First-principles data

[HSE06@PBE] α-cristobalite silicon(IV) oxide in P4₁2₁2: theoretical max. energy gap near EF = 7.369 eV, theoretical ε(lowest unoccupied) − ε(highest occupied) = 7.369 eV; vs experiment: SiO2 (phase not stated): band gap 9.0 eV (300 K)
[DFT-PBEsol] ordered Ge₁.₅Si₁.₅N₄ in P6̄, neutral Si monovacancy (V_{Si}), calculated in a cell of 28 atoms (remark: doubtful: the moment doesn't fit the electron count, so bands are partly filled on this k-mesh): theoretical max. energy gap near EF = 2.376 eV, theoretical ε(lowest unoccupied) − ε(highest occupied) = 0.000 eV
[PBE+D3(BJ)] Cd5STe4 in Cm: theoretical max. energy gap near EF = 0.298 eV, theoretical ε(lowest unoccupied) − ε(highest occupied) = 0.298 eV
[PBE+D3(BJ)] ordered WS₁.₅Se₀.₅ in P3m1, neutral O interstitial (Oᵢ), calculated in a cell of 24 atoms: theoretical max. energy gap near EF = 0.639 eV, theoretical ε(lowest unoccupied) − ε(highest occupied) = 0.639 eV
[DFT (LDA)] magnesium metasilicate (MgSiO₃) in R3c, neutral Mg monovacancy (V_{Mg}), calculated in a cell of 40 atoms: theoretical max. energy gap near EF = 5.208 eV, theoretical ε(lowest unoccupied) − ε(highest occupied) = 0.000 eV; vs experiment: undoped MgSiO3 (enstatite, Pbca): band gap 8.8 eV (300 K, normal-incidence specular reflectance)
[hybrid DFT (HSE06)] K3ClI2 in P-3m1, Te substituting for I, 1 in 8 (remark: doubtful: the cells may be in different spin or electronic states, so their differences needn't come from the stated change): theoretical max. energy gap near EF = 3.260 eV, theoretical ε(lowest unoccupied) − ε(highest occupied) = 0.000 eV
[DFT-PBEsol] InGa3Al2N6 in P3m1: theoretical max. energy gap near EF = 0.858 eV, theoretical ε(lowest unoccupied) − ε(highest occupied) = 0.858 eV
[HSE06@PBE] yttrium monoaluminate (YAlO₃) in R3̄c: theoretical max. energy gap near EF = 6.996 eV, theoretical ε(lowest unoccupied) − ε(highest occupied) = 6.996 eV
[HSE03] 4H-carborundum, neutral O interstitial (Oᵢ), 32-atom simulation cell, -0.75% equibiaxial strain parallel to (0001): theoretical max. energy gap near EF = 2.321 eV, theoretical ε(lowest unoccupied) − ε(highest occupied) = 2.321 eV; vs experiment: undoped SiC (4H, P63mc): band gap 3.2 eV (298 K)
[PBE+U] MgB₂TiO₆ in R3̄, Al atom occupying a Ti lattice site (Al_{Ti}), 1 of 4 replaced: theoretical max. energy gap near EF = 3.072 eV, theoretical ε(lowest unoccupied) − ε(highest occupied) = 0.000 eV
[r2SCAN0] BiSb3SeTe5 in Cm: theoretical max. energy gap near EF = 0.924 eV, theoretical ε(lowest unoccupied) − ε(highest occupied) = 0.924 eV
[SCAN] Tl₃Br₂I in P6̄m2, neutral Tl monovacancy (V_{Tl}) (next to 3 Br and 3 I), calculated in a cell of 24 atoms (remark: doubtful: the moment doesn't fit the electron count, so bands are partly filled on this k-mesh): theoretical max. energy gap near EF = 2.208 eV, theoretical ε(lowest unoccupied) − ε(highest occupied) = 0.000 eV